Calculated properties

formula	space group	system	functional	remark	average electron effective mass [m_0]
Sc6YGaN8	P-1	-	LAK	doubtful	0.32
K3NaTeSeO6	P3	-	r2SCAN+D3(BJ)	-	1.31
In4AlGaP6	P1	-	PBE+D4	-	0.09
Sc3Ga2AlN6	Cm	-	DFT (PBEsol)	-	0.32
CdHg3Br8	Pmm2	-	PBE+D3(BJ)	-	0.26
CsRbHfF6	P3m1	-	vdW-DF-C09	-	1.18
La3YAl4O12	Im-3m	-	DFT (PBEsol)	-	0.52
GaAl5AsP5	Pmm2	-	DFT (LDA)	-	0.32
ScTaO4	I-4m2	-	DFT (r2SCAN)	-	0.51
ε-InSe	-	2D form, 2 layers	PBE+D3(BJ)	-	0.15
Pb4S2SeTe	C2/m	-	DFT (r2SCAN)	doubtful	0.16
Rb2Pb2Cl3IBr2	Pmm2	-	DFT (PBE)	-	0.23